According to DFT (LDA), LaHgPO in P4/nmm (remark: doubtful: the gap is so narrow that the bands may be inverted) has a mean electron effective mass of 0.23 m_e.
At the TASK level, rhombohedral In2Al3As4P in R3m shows a mean electron effective mass of 0.35 m_e.
According to r²SCAN+D3(BJ), YHSe2 in Pmn21 has a mean electron effective mass of 0.96 m_e.
At the DFT-PBEsol level, tetragonal Mg4ZnS5 in I-4m2 shows a mean electron effective mass of 0.24 m_e.
At the DFT-PBEsol level, tetragonal Rb2PdH2 in I4/mmm shows a mean electron effective mass of 0.32 m_e.
At the BLYP level, BaPtF in R-3m shows a mean electron effective mass of 0.34 m_e.
At the DFT-r2SCAN level, monoclinic CaAuO2 in C2/m shows a mean electron effective mass of 0.40 m_e.
At the DFT-r2SCAN level, tetragonal Pb6SnSe7 in I4/mmm shows a mean electron effective mass of 0.14 m_e.
At the PBEsol+SOC level, trigonal W2MoS5Te in P3m1 (remark: doubtful: the gap is so narrow that the bands may be inverted) shows a mean electron effective mass of 0.43 m_e.
According to r²SCAN+D3(BJ), tetragonal LiAgGa2Se4 in I-4 has a mean electron effective mass of 0.18 m_e.
At the HLE16 level, KIrO2 in P63/mmc (remark: doubtful) shows a mean electron effective mass of 8.11 m_e.
At the DFT-r2SCAN level, Ga2Al2Te3SSe2 in P1 shows a mean electron effective mass of 0.31 m_e.
At the DFT-PBEsol level, K2AgTlI4 in P2/m shows a mean electron effective mass of 0.40 m_e.
According to vdW-DF-C09, monoclinic KTlAg4Nb2S8 in Pm (remark: doubtful) has a mean electron effective mass of 1.30 m_e.
At the r²SCAN+rVV10 level, tetragonal GeTiN2O in I4mm shows a mean electron effective mass of 0.27 m_e.
According to DFT-r2SCAN, rhombohedral Ba2AuP in R3m has a mean electron effective mass of 0.44 m_e.